DFT-PBEsol predicts that Sc3Rh (Pnma) has a B0 of 78 GPa.